First-principles data

Calculations on the reaction OH* + PhSH → SPh* + H2O (PhSH = benzenethiol) on a-SiO2 (4.1 OH/nm²) (surface cell area 1.45 nm², p = 10 Pa) with transition-state theory on optB88-vdW//r2SCAN+rVV10 (remark: not checked against measurements; one patch of a glass that a learned potential made; the slab has a lower form) yield a Arrhenius activation energy of desorption of the gaseous product (250 °C) of 0.17 eV and a log10 of the rate constant of desorption of the gaseous product in s⁻¹ (250 °C) of 12.8.